Calculated properties

We ran PBEsol on the band of the antisymmetric N-C stretch of CH3 bonded to N (3 modes per cell) at the reacting site after the step Mg-O-H* + Hf(NMe2)4 → Mg-O-Hf(NMe2)3* + HNMe2 (earlier: MgCp2 binds at O-H and loses Cp as CpH, then H2O replaces the grafted group's Cp with OH, releasing CpH) on hydroxylated α-cristobalite SiO2(101) (single silanols, 4.9 OH/nm²) (in-plane cell area of 1.6 nm²) (remark: not checked against measurements; the product may have lower forms; rough, from few k-points) and found that its per-cell infrared absorption intensity summed over x and y in the surface plane is 65 km/mol.
We ran LDA on rutile-type TiO2 with 4 substitutional P and 1 vacancy, both on the Ti sublattice, per 12 formula units (most stable configuration found, fully relaxed cell, C2 symmetry, parent rutile axes a ≤ b, monodomain response at 0 K and fixed strain) (remark: the same calculation in r2SCAN+rVV10 missed its lab check; the rutile cell is partly reconstructed; undoped rutile TiO2 comes out much too soft) and found that its effective k value along c over ±1 MV/cm is 20.0, its electric-field-induced polarisation in the c direction at 1 MV/cm is 1.68 μC/cm² and its volumetric capacitive energy density at 1 MV cm⁻¹ along c is 0.84 J/cm³.
When an O atom (bonded to 2 In and 2 Zn; to 1 In and 3 Zn without the defect; 3.03 Å from the defect) at an O vacancy with one H 3.9 Å away (charge -1; as H on metal; the missing O was bonded to 1 In and 3 Zn; the metals nearest to the vacant site are In at 1.7 Å, Zn at 1.8 Å, In at 2.4 Å, In at 2.5 Å and Zn at 3.2 Å) in amorphous InZnO_x (In/Zn = 1/2) is calculated with r2SCAN (remark: such values missed their lab check; a learned potential made the glass; it may ionize in a larger cell; metals trap two of the electrons, and in HSE06 such forms are almost never as stable as charge +1; includes a lasting rearrangement of the glass), the ¹⁷O quadrupolar coupling constant C_Q is 2.75 MHz and the quadrupolar asymmetry parameter ηQ is 0.58.
When polar orthorhombic (Pca21) Hf0.5Zr0.5O2 with Sr on 3.12% of the cation sites and Ta on 6.25% of the cation sites (stress-free, one quasi-random Zr15Hf14Ta2SrO64 cell, single domain, axis 1 the long one and 3 along the polarization as counted from fluorite) is calculated with PBEsol (remark: not checked against measurements), the piezoelectric modulus d33 is -2.2 pm/V, the piezoelectric modulus d31 is -3.0 pm/V, the piezoelectric modulus d32 is -2.3 pm/V, the piezoelectric modulus d15 is -2.5 pm/V, the piezoelectric modulus d24 is 9.5 pm/V and the d33,f of a substrate-clamped film along the c axis is -3.95 pm/V.
When thermal ALD of Ni on Ni(111) using Ni(Me-amd)2 followed by O3 and then H2 (doses: 10 Pa for 2 s then 100 Pa for 10 s then 100 Pa for 10 s, with 5 s purges, Me-amd: N,N'-dimethylacetamidinate) is calculated with a mean-field microkinetic model on rev-vdW-DF2 (worse than guessing on published processes) (remark: this model missed its lab check; may miss an oxide, with no Hubbard U; the model has no sink for the precursor's carbon, so any that stays limits growth; no growth of Ni, with solid C favoured; that may be false, as this functional puts deposition too far uphill), the net Ni growth per cycle at 100 °C is 0.11 atoms/nm².
We ran r2SCAN-D4/SMD//B3LYP-D4 on aqueous Si-N acid hydrolysis of Si(NH2)3-NH2 (SiN cluster model) with H3O⁺ (4 added explicit waters, c(etchant) = 1 mol/L, along the associative path) (remark: this method missed its lab check; in ωB97M-V/SMD it lies below a neighboring minimum, so is no barrier from that side) and found that its Gibbs free energy of the second transition state (H transfer) relative to the separated reactants at 25 °C is -36.9 kJ/mol and its free energy of the third transition state (2 hydrogen transfers) relative to the isolated reactants at 25 °C is -35.2 kJ/mol.
When the gas-phase reaction of MoI4 with (CH3)2NNH2 to form Mo(CH3N(CH3)NH)I3 by proton transfer and HI elimination is calculated with r2SCAN-D4//ωB97X-D3(BJ) (remark: the same calculation in ωB97M-V missed its lab check on transition metals' reaction enthalpies), the enthalpy change of the reaction at 298 K is -1.8 kJ/mol.
When ZnO in the NaCl (B1) structure containing 16.7% sodium and 16.7% gallium on the metal sites (stress-free, Zn32Na8Ga8O48 SQS supercell, one configuration) is calculated with HSE06 on r2SCAN+rVV10 geometries (remark: not checked against measurements), the valence band top measured from that of the wurtzite phase, using anion alignment is -0.68 eV and the E_CBM − E_CBM(wurtzite), aligned at the anions is 0.43 eV.
When F(O)-C(O) in alpha-alumina (charge +1, spin 1, about C1 symmetry, nucleus: O with 4 Al at 1.86 to 2.09 Å, 2.56 Å from the atom with the most spin) is calculated with HSE06 (remark: the ground state is unsure), the isotropic ¹⁷O hyperfine constant A_iso is -18.9 MHz, the anisotropic ¹⁷O hyperfine coupling constant b (A∥ = a + 2b) is -5.83 MHz, the ¹⁷O nuclear quadrupole coupling e²Qq/h is 2.63 MHz, the electric field gradient asymmetry parameter is 0.18, the net unpaired spin inside the atomic Voronoi polyhedron is 0.070 electrons and the integrated s spin density inside the atomic PAW sphere is 0.005 electrons.
When the gas-phase abstraction Rh(MeCp)(chd) + O → Rh(cyclo[CH2CHCHCHCHCH])(MeCp) + OH (chd: 1,3-cyclohexadiene) is calculated with transition-state theory with Eckart tunneling on r2SCAN-D4//ωB97X-D3(BJ) (remark: not checked against measurements; in ωB97M-V at 300 °C it's limited by collisions, so only an upper bound; overstated, as the saddle lies below the reactants; the pair may be trapped as a complex), the log10 k at 100 °C (high-pressure limit, k in cm³ molecule⁻¹ s⁻¹) is -9.2, the log10 k at 200 °C (high-pressure limit, k in cm³ molecule⁻¹ s⁻¹) is -9.2, the log10 k at 300 °C (high-pressure limit, k in cm³ molecule⁻¹ s⁻¹) is -9.2 and the log10 k at 400 °C (high-pressure limit, k in cm³ molecule⁻¹ s⁻¹) is -9.1.
We ran ωB97M-V//r2SCAN+rVV10 on the reaction ZrH2* + F* + SiH4(g) → ZrH3* + SiH3F(g) at a top Zr atom (originally bonded to 6 F; already out on the surface, 6.4 Å from its lattice site) on fluorinated m-ZrO2(-111) with 18.0 F/nm² (for a reconstructed variant of the surface, lateral cell area 1.33 nm²) (remark: not checked against measurements; includes a rearrangement of the surface; the surface has many rebuilt forms, and lower ones may exist; the surface is metastable, as it has a lower form) and found that its energy of reaction for ligand uptake is 0.62 eV.
When an In atom (with a share of the trapped electrons; neighbours O at 2.16, 2.17 and 2.22 Å; nearest metal In at 3.04 Å; 2.89 Å from the defect) at interstitial H (charge -1; as a hydroxyl; nearest metals Ga at 2.4 Å, Zn at 2.5 Å, In at 2.6 Å, In at 2.8 Å and In at 2.9 Å) in amorphous In-Ga-Zn oxide (In:Ga:Zn = 3:1:1) is calculated with HSE06 ΔSCF on r2SCAN geometries (remark: not checked against measurements; a learned potential made the glass; it may ionize in a larger cell; metals trap two of the electrons, and in HSE06 such forms are almost never as stable as charge +1; includes a lasting rearrangement of the glass; without the cell's charged background, about 0.2 eV higher per unit of positive charge), the In 3d core-level shift (CLS) from the mean In binding energy in the pristine film is -0.49 eV.